Calculated properties

With MACE-MPA-0 (machine-learned potential), we obtain for TaWCo₆ in P6̄m2, no. 187 (+1% biaxial strain in the (10-10) plane) a strain-induced change in total energy of 3.238 meV per atom and an avg. in-plane stress (+ = tension) of 4.270 GPa. Calculations on AlTaO4 in I-4m2 (-3% biaxial strain in the (001) plane, other dimensions held) with r2SCAN meta-GGA yield a strain-induced change in total energy of 39.53 meV per atom and an avg. in-plane stress (+ = tension) of -18.90 GPa. Calculations on GaIn₅N₆ in P3m1, no. 156 (+2.4% uniaxial strain along [0001], other dimensions held) with DFT (PBEsol) yield a strain-induced change in total energy of 6.320 meV per atom and a uniaxial tensile stress (negative in compression) of 5.862 GPa. Calculations on BiSb₃S₂Te₄ in R3m, no. 160 (-2.4% biaxial strain in the (001) plane) with PBE+D3(BJ) yield a strain-induced change in total energy of 8.403 meV per atom and an avg. in-plane stress (+ = tension) of -1.998 GPa. Calculations on InGaSeTe in Cm (+0.75% biaxial strain in the (100) plane) with PBE+D3(BJ) yield a strain-induced change in total energy of 0.621 meV per atom and an avg. in-plane stress (+ = tension) of 0.515 GPa. With PET-OMat-S (machine-learned potential), we obtain for ordered Zr₀.₂₅Hf₀.₇₅Si in Pm, no. 6 (-2.4% biaxial strain in the (001) plane) a strain-induced change in total energy of 17.04 meV per atom and an avg. in-plane stress (+ = tension) of -6.655 GPa. Calculations on a sheet of TlGaS₂ (+2% biaxial strain in its plane) with PET-MAD-S 1.6 (machine-learned potential) yield a strain-induced change in total energy of 5.875 meV per atom and an average in-plane stress (tensile positive) of 1.451 N/m. With PW91, we obtain for MgScGaSnN₄ in Pm, no. 6 (+2.4% biaxial strain in the (100) plane) a strain-induced change in total energy of 10.81 meV per atom and an avg. in-plane stress (+ = tension) of 4.887 GPa. With PET-MAD-S 1.6 (machine-learned potential), we obtain for Nb₂O₂F₃ in C2/c, no. 15 (+3% biaxial strain in the (001) plane, other dimensions held) a strain-induced change in total energy of 15.07 meV per atom and an avg. in-plane stress (+ = tension) of 6.159 GPa. Calculations on PdNiSi₂ in Pmn2₁, no. 31 (-3.6% biaxial strain in the (010) plane) with PET-OMAD-S (machine-learned potential) yield a strain-induced change in total energy of 23.28 meV per atom and an avg. in-plane stress (+ = tension) of -8.227 GPa. With MACE-MPA-0+D3(BJ) (machine-learned potential), we obtain for LaY₂LuO₆ in Pm, no. 6 (+2.25% shear strain between [001] and [010]) a strain-induced change in total energy of 1.131 meV per atom and a shearing stress of 1.149 GPa. Calculations on ordered Sr₀.₅Ca₀.₅RuO₃ in Imm2, no. 44 (-1% uniaxial strain along [100]) with SevenNet-l3i5 (machine-learned potential) yield a strain-induced change in total energy of 0.564 meV per atom and a uniaxial tensile stress (negative in compression) of -1.482 GPa. Calculations on ordered Cd₀.₅Zn₀.₅Se in P3m1, no. 156 (-3% uniaxial strain along [1-100]) with PET-OMat-S (machine-learned potential) yield a strain-induced change in total energy of 3.724 meV per atom and a uniaxial tensile stress (negative in compression) of -1.475 GPa. With r2SCAN meta-GGA, we obtain for beta-HGaO₂ in Pmn2₁, no. 31 (+2% biaxial strain in the (001) plane) a strain-induced change in total energy of 6.282 meV per atom and an avg. in-plane stress (+ = tension) of 6.098 GPa. With PET-OMat-S (machine-learned potential), we obtain for WMo₂ in Fmmm, no. 69 (+3% uniaxial strain along [001]) a strain-induced change in total energy of 13.01 meV per atom and a uniaxial tensile stress (negative in compression) of 8.678 GPa. With r2SCAN meta-GGA, we obtain for Ba3Ti2SnO9 in Cmmm (+1.12% shear strain between [010] and [100]) a strain-induced change in total energy of 0.549 meV per atom and a shearing stress of 1.117 GPa. With PET-MAD-S 1.6+D3(BJ) (machine-learned potential), we obtain for a sheet of WSTe (-1% biaxial strain in its plane) a strain-induced change in total energy of 3.221 meV per atom and an average in-plane stress (tensile positive) of -1.664 N/m. With CHGNet 0.3.0+D3(BJ) (machine-learned potential), we obtain for a sheet of ordered Hf₀.₅Zr₀.₅Se₂ (-1.5% uniaxial strain along a shortest lattice vector) a strain-induced change in total energy of 0.619 meV per atom and a uniaxial stress (tension positive) of -0.341 N/m. Calculations on MgSnO₃ in R3m, no. 160 (+2% biaxial strain in the (0001) plane) with rev-vdW-DF2 yield a strain-induced change in total energy of 11.54 meV per atom and an avg. in-plane stress (+ = tension) of 6.471 GPa. Calculations on ordered Ge₀.₃₇₅Si₀.₆₂₅ in Cm, no. 8 (+1.5% biaxial strain in the (100) plane) with r2SCAN meta-GGA yield a strain-induced change in total energy of 5.257 meV per atom and an avg. in-plane stress (+ = tension) of 2.620 GPa. Calculations on GeSi₂O₆ in C2, no. 5 (-3% uniaxial strain along [100]) with DFT (PBE) yield a strain-induced change in total energy of 2.698 meV per atom and a uniaxial tensile stress (negative in compression) of -1.933 GPa. With SevenNet-l3i5 (machine-learned potential), we obtain for MnCoNi6 in P4/mmm (-0.5% uniaxial strain along [001]) a strain-induced change in total energy of 0.117 meV per atom and a uniaxial tensile stress (negative in compression) of -0.677 GPa. With PET-OMat-S (machine-learned potential), we obtain for hexagonal close-packed Tm (-3% uniaxial strain along [11-20]) a strain-induced change in total energy of 5.200 meV per atom and a uniaxial tensile stress (negative in compression) of -1.878 GPa. Calculations on Bi₃SbS₃Te₃ in R3m, no. 160 (+2% uniaxial strain along [1-100], other dimensions held) with PBE+D3(BJ) yield a strain-induced change in total energy of 2.709 meV per atom and a uniaxial tensile stress (negative in compression) of 1.489 GPa.